Calculated properties

compound; symmetry; case; method; calculated band gap [eV]
cubic CoGe2Ir; Fm-3m, No. 225; (110) surface plane, 6.3 Å thick film; r2SCAN; 0.00